Task: estimate the rev-vdW-DF2 result for the reaction NH2N* → NH2* + N* on N/Ti-terminated TiN(100) (remark: not checked against measurements).
Answer: reaction energy (each species adsorbed separately) -0.37 eV